Calculated properties

unsupported ZnO(100) film (NaCl structure, Fm-3m, 8 cation layers), 2×2 in-plane cell, uptake of 4 H₂O per face per 36 Å² | one-shot HSE06 on r2SCAN+rVV10 orbitals and geometries (remark: not checked against measurements) | total energy referenced to the bulk P63mc wurtzite crystal and isolated H₂O molecules (T = 0 K) 201.9 meV per cation | parent bulk energy referenced to wurtzite (P63mc) 256.7 meV per cation
Al₂O₃ film on the In₀.₅Ga₀.₅As(110) substrate, As dangling bond (backed by two Ga and one In) with added F (charge 0; 0.9 Å into the In0.5Ga0.5As from the interface; nearest its centre are As at 0.9 Å, F at 0.9 Å and Ga at 2.6 Å) in a stack | PBEsol on HSE06 geometries (remark: atoms' shifts narrowly missed their lab check; one small model of the interface; the alloy is an ordered stand-in) | defect-induced Al 2p XPS binding energy shift in the initial-state approximation for the one atom of the lower-valued of 2 types located 3.3 Å from the center of the defect -0.60 eV | initial-state Al 2p BE shift due to the defect for the atom with the higher of 2 distinct values 3.3 Å from its center 0.06 eV | initial-state O 1s binding energy shift due to the defect, for a single atom 3.5 Å from the defect centre -0.01 eV | initial-state O 1s binding energy shift due to the defect, for a single atom 3.6 Å from the defect centre -0.18 eV | initial-state O 1s binding energy shift due to the defect, for a single atom 3.7 Å from the defect centre -0.16 eV | defect-induced As 3d XPS binding energy shift in the initial-state approximation for the one atom of the lower-valued of 2 types located 3.9 Å from the center of the defect 0.07 eV
interstitial H near the interface of amorphous HfO2 on monolayer WS2, 0.4 Å into the monolayer WS2 from interface 2, bonded to 1 O at charge +1, bonded to 1 Hf at charge -1 | HSE06+D3(BJ) (remark: one site in one model) | nearest-neighbor distance of the H atom, to S, charge state 0 1.399 Å | IAO charge on the hydrogen atom (q = 0) 0.07 e | Hirshfeld spin population of the most spin-polarized atom, W, charge state 0 0.51 μ_B
adlayer of Cp on Al/Cu-terminated η2-CuAl(001) (axes b < c < a), surface cell area 1.23 nm² | r2SCAN+rVV10//rev-vdW-DF2 (remark: not checked against measurements) | adsorbate formation energy averaged over the layer, 5.7 nm⁻², with chemical potentials set by CH₄(g) and H₂(g) 6.70 eV
HZO (HfZrO₄) (Cmmm), copper substitutional on zirconium | r2SCAN (remark: the spin is unsure) | μ_Cu in the PAW sphere at defect charge state q = -1 0.97 μ_B | μ_Cu in the PAW sphere at defect charge state q = -2 0.71 μ_B
niobium (110) surface, bare before adsorption, with 4.3 × 10¹⁴ H atoms/cm² adsorbed, removal of one surface atom as Nb(g), 0.92 nm² surface cell | r2SCAN+rVV10 (remark: not checked against measurements; an upper bound) | lowest-energy removal cost among the sites examined, any ligands taken off the surface 8.10 eV
zinc-blende silicon carbide, platinum substitutional on silicon, total magnetic moment 1 μB for q = +1 and 2 μB for q = 0 | HSE06 (remark: the spin is unsure) | ΔQ in the one-dimensional configuration coordinate diagram (+1/0) 0.75 amu^½ Å | maximum atomic displacement between charge states +1 and 0 0.06 Å
non-crystalline In-Zn oxide of metal composition In:Zn = 1:3, In atom (bonded to 4 O at 2.04 to 2.08 Å), melt-quench model no. 7, without defects | HSE06 on r2SCAN geometries (remark: such values missed their lab check, which had only other elements; a learned potential made the glass) | ¹¹⁵In C_Q -195 MHz
InAlP₂(P-4m2):Te_P 3.12%, 6.8×10²⁰ cm⁻³, chemically ordered alloy, periodic neutral impurities, r2SCAN lattice of the undoped host, spin-orbit coupling neglected | HSE06 on r2SCAN geometries (remark: this method missed its lab check) | theoretical change in the gap between the host-like VBM and CBM on doping -0.060 eV
unfunctionalized MgO(100), ordered monolayer of the phosphonic acid C4H11O3P (R-PO(OH)2 → RPO3H* + H*, R = butyl, H* on a surface anion), coverage 3.79 molecules nm⁻², 1 per surface cell | rev-vdW-DF2 (remark: this kind of calculation missed its lab check) | monolayer thickness d between the uppermost atoms of the uncoated substrate and of the molecules, neglecting H 6.2 Å
gallium(III) nitride (GaN), manganese substitutional on gallium neighboring a calcium substitutional on gallium, charge 0, spin 3/2, about Cs symmetry, nucleus: Ga with 4 N at 1.93 to 1.95 Å, 3.23 Å from the atom with the most spin, mean of 2 alike | r2SCAN on HSE06 geometries (remark: the isotropic part lacks core polarization; in a test radical the isotropic part was over 25% off the all-electron value) | gallium-69 contact hyperfine constant 23.8 MHz | ⁶⁹Ga anisotropic hyperfine parameter b (A∥ = a + 2b) 1.85 MHz
H-loss step CH₃N* → CH₂N* + H* on the ScSi(010) slab (Sc/Si-terminated, bulk cell edges c < a < b) | harmonic transition-state theory on optB88-vdW//rev-vdW-DF2 (remark: the same calculation in rev-vdW-DF2 missed its lab check on barriers) | log10(k_1/s⁻¹), forward step, T = 200 °C 7.2 | log10(k_1/s⁻¹), forward step, T = 300 °C 8.3 | log10(k_1/s⁻¹), forward step, T = 400 °C 9.0 | log10 of the reverse rate constant in s⁻¹ at 300 °C, per site at unit coverages 6.0
clean (100)-oriented TiN surface, surface Ti atom (bonded to 5 N, and to N of the adsorbate; level with the adsorbate-free surface's top heavy atom) beside the adsorbed product of the step SiH3(NSi2H6) → SiH3* + NSi2H6*, adsorbate coverage of 0.86 per nm² | PBEsol ΔSCF on r2SCAN+rVV10 geometries (remark: its lab check passed, but had no case like this; the program warned about the relaxation's electronic state; the product may have lower forms) | ΔE_B(Ti 2p3/2) relative to the substrate line 0.12 eV
molybdenum mononitride (MoN) (Pnma), tin substitutional on molybdenum | optB86b-vdW on r2SCAN geometries (remark: not checked against measurements; the perfect host can distort, which makes this less sure) | defect formation energy of dissolved Sn, chemical potentials fixed by bulk Sn and bulk Mo 4.23 eV
non-crystalline InGaZnO₄ formed by cooling at 270 kelvin per picosecond, metal with a share of the trapped electrons at an O vacancy holding one H (charge -1; with two electrons trapped on metals) | HSE06 ΔSCF on r2SCAN geometries (remark: not checked against measurements; a learned potential made the glass; most sites may ionize in a larger cell; some sites aren't minima in HSE06; most sites include a lasting rearrangement of the glass; most sites are probably less stable than at charge +1) | 1σ scatter in ΔE_B(In 3d) over 28 sites where the atom is In 0.42 eV
adsorbate-free Ti(0001) surface, ordered monolayer of the amine C18H39N (R-NH2 → RNH2*, R = octadecyl), coverage 4.49 molecules nm⁻², 1 per surface cell | rev-vdW-DF2 (remark: r2SCAN+rVV10's magnetism here may be an artefact; without spin, though the layer may be magnetic) | number of tail bonds in the gauche conformation 0 per cell | number of adsorbate–surface bonds averaged over the molecules 1 per molecule | distance from the adsorbed molecule's N to the surface Ti it is bonded to 2.24 Å
bare tetragonal SrTiO3(001), SrO-ended, ordered monolayer of the amine C6H7N (R-NH2 → RNH2*, R = phenyl), coverage 2.2 molecules nm⁻², 2 per surface cell | optB88-vdW on rev-vdW-DF2 geometries (remark: this kind of calculation missed its lab check; such changes were mostly too negative; protons moved, so the layer isn't quite the equation's product) | work function shift ΔΦ on coating (vacuum-level step, excluding band bending) 0.95 eV
interstitial C near the interface of Al2O3 on 4H-SiC(0001), 2.8 Å into the amorphous Al2O3 from interface 1, the Si face, (0001), of 4H-SiC against Al2O3, bonded to 1 Al + 2 O at charge +2, bonded to 2 Al + 1 H + 1 O at charge -2 | HSE06 (remark: one site in one model; its rebonding leaves an atom further out short of a bond; the defect moves or rebonds away from this site; its depth differs with its charge; this method missed its lab check) | thermodynamic charge-state transition energy (+2/0) measured from the valence band top of 4H-SiC 1.03 eV | depth of the +2/0 charge transition level below the conduction band edge of 4H-SiC 2.11 eV | +2/0 trap level above the valence band edge of amorphous Al₂O₃ 2.90 eV | CTL (+2/0) depth below the a-Al₂O₃ CBM 2.54 eV
SiBr₂CH₃* on the Si-terminated hexagonal MoSi₂(10-11) surface | rev-vdW-DF2 (remark: this method missed its lab check; some starts fell apart, so it may be short-lived) | formation energy w.r.t. CH₄(g) + SiH₄(g) + HBr(g) + H₂(g) -2.23 eV
metallic rhodium (Rh) (Fm-3m), substitutional Sc on the Rh site at the maximum of the generalized stacking fault energy (GSFE) curve for 1/6[11-2] slip on the (111) plane | RPBE on r2SCAN geometries (remark: not checked against measurements) | fault segregation energy on the r2SCAN ground-state site near the fault, not the most stable site in this method, negative means binding -0.104 eV
adsorbate-free Cu(110) surface, ordered monolayer of the thiol C18H38S (R-SH → RS* + ½ H2, R = octadecyl), coverage 4.46 molecules nm⁻², 2 per surface cell | rev-vdW-DF2 (remark: this kind of calculation missed its lab check; without the metal adatoms that real thiolates bind; such changes were mostly too negative; a thicker slab binds a little more weakly) | ΔΦ -0.66 eV
SiHCl₂ on CoSi₂(111), Si-terminated, precovered with iPr-amd (1.3 nm⁻²), 1.49 nm² cell, iPr-amd: N,N'-diisopropylacetamidinate | RPBE//rev-vdW-DF2 (remark: the same calculation in rev-vdW-DF2 missed its lab check on clean surfaces) | formation energy relative to HCl(g), SiH₄(g) and H₂(g) -1.05 eV
amorphous SiO2 with 4.1 OH per nm², band of the N-C stretch of CH2 bonded to C and N (mixed with the N-C stretch of CH3 bonded to N; the highest in wavenumber of 3 such; one mode per cell) at the reacting site before the step O-H* + O-Hf(NEtMe)3* → (O)2Hf(NEtMe)2* + HNEtMe (earlier: Hf(NEtMe)4 binds at O-H and loses NEtMe as HNEtMe), 1.5 nm² cell | rev-vdW-DF2 (remark: one small patch, and a learned potential made the glass) | d_avg of the bonds involved in the stretching mode 1.464 Å
GaAs(110) clean surface, reaction NH3(g) → NH2* + H* (dissociative adsorption; NH2 goes to the Ga atom and H to the As atom) at two bonded surface atoms (bare Ga and bare As), 1.35 nm² surface cell | transition-state theory on ωB97M-V//r2SCAN+rVV10 (remark: r2SCAN+rVV10 missed its lab check on barriers) | lg(r/s⁻¹) per free surface site, gas → TS, 1 Torr, 400 °C -4.5 | lg(r/s⁻¹) per free surface site, gas → TS, 1 Torr, 550 °C -3.2 | lg(r/s⁻¹) per free surface site, gas → TS, 1 Torr, 700 °C -2.3 | log10(k/s⁻¹) from the adsorbed state at 400 °C -3.0 | log10(k/s⁻¹) from the adsorbed state at 550 °C -0.1 | log10(k/s⁻¹) from the adsorbed state at 700 °C 2.0
SiH₃SiH₂ on the Ni/Si-terminated NiSi(010) surface (b < a < c setting) | rev-vdW-DF2 (remark: this method missed its lab check) | formation energy referenced to gas-phase SiH₄ and H₂ -1.61 eV
N₂H₄ on hydroxylated bixbyite In₂O₃(111) with 3.4 bridging OH per nm², molecular adsorption, coverage 0.56 nm⁻² | r2SCAN+rVV10 (remark: not checked against measurements) | E_ads (negative for stable adsorption) -1.46 eV
the gas-phase ligand exchange NbH2F3 + BH3 → NbH3F2 + BH2F | ωB97X-D3(BJ) | molar reaction entropy Δ_rS at T = 298 K and p = 1 bar 13.8 J/(mol K) | ZPE contribution to the enthalpy of reaction 1.2 kJ/mol
amorphous Ga-Zn oxide (Ga:Zn = 1:5), O atom (bonded to 1 Ga and 2 Zn; 3.07 Å from the defect) at an O vacancy (charge +2; the missing O was bonded to 4 Zn; nearest metals Zn at 2.1 Å, Zn at 2.4 Å, Zn at 2.6 Å, Zn at 3.0 Å and Ga at 3.2 Å) | r2SCAN (remark: not checked against measurements; a learned potential made the glass; includes a lasting rearrangement of the glass; without the cell's charged background, about 0.2 eV higher per unit of positive charge; with the core hole its sign may differ) | initial-state O 1s core-level binding energy shift relative to the O average in the defect-free film -0.15 eV | O 1s BE shift (initial state only, same atom, defective minus pristine) 0.16 eV
hydrogen loss from adsorbed HCHO (HCHO* → HCO* + H*) on the Ru(0001) slab carrying 1.9 preadsorbed C5H4Me groups per nm², surface cell area 1.59 nm² | harmonic transition-state theory on optB88-vdW//rev-vdW-DF2 (remark: the same calculation in rev-vdW-DF2 missed its lab check on clean surfaces' barriers) | log10(k_1/s⁻¹), forward step, T = 200 °C 11.9 | log10(k_1/s⁻¹), forward step, T = 300 °C 12.1 | log10(k_1/s⁻¹), forward step, T = 400 °C 12.2
atomic N adsorbed on Mo(110) precovered with 2.3 acac per nm², 1.75 nm² cell, acac: acetylacetonate | optB88-vdW//rev-vdW-DF2 (remark: the same calculation in rev-vdW-DF2 missed its lab check on clean surfaces; the layer has a lower arrangement that the search missed) | formation energy referenced to gas-phase NH₃ and H₂ -0.92 eV
non-crystalline Ga-Zn oxide of metal composition Ga:Zn = 1:1, O atom (bonded to 2 Ga and 1 Zn at 1.85 to 1.98 Å), melt-quench model no. 8, without defects | r2SCAN (remark: such values missed their lab check; a learned potential made the glass) | ¹⁷O quadrupole coupling constant (C_Q) 3.84 MHz | quadrupolar asymmetry parameter η_Q 0.76
I in place of one Ni atom in the top plane of the ferromagnetic Ni(100) surface, I relaxes off the site | rev-vdW-DF2 (remark: metastable, as the impurity lies lower away from the site) | I height above the topmost atoms of the clean surface 1.30 Å | off-center displacement of I 1.30 Å | I–Ni nearest-neighbour distance 2.71 Å | partial charge on I from Bader analysis -0.17 e | change in the slab's total magnetization -1.1 μ_B | maximum displacement of the host atoms 0.08 Å